Computed values

rev-vdW-DF2//r2SCAN+rVV10 gives the reaction O-[C5H13O2Si]* + RuCp2 → O-Ru(C5H5)* + [C5H13O2Si]C5H5 (RuCp2 = bis(cyclopentadienyl)ruthenium) at a full inhibitor layer of trimethoxy(propyl)silane (bound by Si(nPr)(OMe)3 + H* → SiC5H13O2* + CH4O; 2.8 per nm²), less one molecule per cell, on amorphous SiO2 with 4.1×10¹⁴ OH/cm² (simulation cell cross-section 1.45 nm²) (remark: not checked against measurements; a higher saddle may lie on the way; from a constrained structure, not a true saddle; one patch of a glass that a learned potential made; the slab has a lower form) a transition-state energy (relative to the separated reactants) of 3.17 eV and an activation barrier (from the adsorbed state) of 3.83 eV.